Computed values

Compound; Method; Remark; W_sep [J/m2]
Cmcm CaTi2O4(001) on R-3m KNdTe2(10-14); r2SCAN+rVV10; this method failed a lab check: work of separation; 1.22